Simulation summary

Compound; Space group; System; Functional; Remark; Magnetic moment per atom [μB/atom]
HfMo2TiO8 (hafnium molybdenum titanium oxide); P2/m; +1.5% axial strain in the [001] direction; PBEsol; -; 0.33
TiNbO4 (titanium niobium oxide); Pca21; biaxially strained by -3.6% in the (100) plane; PBE; -; 0.12
Cr4AlS8 (chromium aluminum sulfide); F-43m; -; BLYP; -; 0.08
Co-Au compound Co3Au5; P4mm; -; r²SCAN; -; 0.74
Sb2TiAlO6; Pmm2; fixed Sb2TiFeO6 cell; PBE; -; 0.06
trimanganese silicide; Pm-3m; fixed Ni3Si cell; PBE; -; 1.18
calcite-type iron(III) borate; -; -; PBE+U; not the ground state; 1.00
Co-Pt-Ni compound Co2PtNi; Cmmm; uniaxial [001] strain of -2.25%, laterally clamped; PBEsol; -; 1.09